DFT results

| Compound | Space group | Case | Method | ΔEf [eV] |
|---|---|---|---|---|
| ordered In₀.₁₂₅Ga₀.₈₇₅As | F4̄3m, cubic | neutral Ga-site vacancy (V_Ga), 24g (0.0, 0.25, 0.25), gallium-rich growth | DFT (r2SCAN) | 3.5 |
| Sr2Sn | Pnma | neutral Sn vacancy, Sn-rich | DFT (r2SCAN) | 3.1 |
| ordered AlSb₀.₁₂₅As₀.₈₇₅ | F4̄3m, cubic | neutral As-site vacancy (V_As), 24g (0.5, 0.25, 0.25), arsenic-rich growth | DFT (r2SCAN) | 4.2 |
| Zr₃Al₂O | P4₁32, cubic | neutral Zr-site vacancy (V_Zr), Zr-rich limit | DFT (r2SCAN) | 2.2 |
| Rh₂Zn₁₁ | I4̄3m, cubic | neutral Zn-site vacancy (V_Zn), Wyckoff position 8c at (0.39, 0.39, 0.39), Zn-rich limit | DFT (r2SCAN) | 1.1 |
| Y₃ScCu₄ | P4/mmm, tetragonal | neutral Y-site vacancy (V_Y), 2g (0, 0, 0.26), yttrium-rich growth | DFT (r2SCAN) | 1.9 |
| BaAuSn₃ | I4mm, tetragonal | neutral Sn-site vacancy (V_Sn), Wyckoff position 4b (0, 0.5, 0.25), in the Sn-rich limit | DFT (r2SCAN) | 0.8 |
| Ca5Al6O14 | Cmc21 | neutral Al vacancy, site 4a at 0 0.2 0.3, Al-rich | DFT (r2SCAN) | 12.0 |
| Pb2ZrTiO6 | P4mm | neutral O vacancy, site 4d at 0.26 0.26 0.35, O-rich | DFT (r2SCAN) | 5.3 |
| ordered Mg₀.₅Cd₀.₅GeP₂ | I4̄, tetragonal | neutral P-site vacancy (V_P), P-rich limit | DFT (r2SCAN) | 2.2 |
| LiPbP₃O₉ | P1̄, triclinic | neutral Li-site vacancy (V_Li), Li-rich limit | DFT (r2SCAN) | 6.0 |
| Sc₃ZnN | Pm3̄m, cubic | neutral Zn-site vacancy (V_Zn), Zn-rich limit | DFT (r2SCAN) | 3.2 |
| YOF | P2₁/c, monoclinic | neutral Y-site vacancy (V_Y), Y-rich limit | DFT (r2SCAN) | 14.5 |
| HfZr₄N | C2/c, monoclinic | neutral Hf-site vacancy (V_Hf), Hf-rich limit | DFT (r2SCAN) | 2.8 |
| ordered LiTa₀.₅Nb₀.₅O₃ | R3, rhombohedral | neutral Nb-site vacancy (V_Nb), Nb-rich limit | DFT (r2SCAN) | 14.4 |
| YPtSb | F-43m | neutral Pt vacancy, Pt-rich | DFT (r2SCAN) | 1.6 |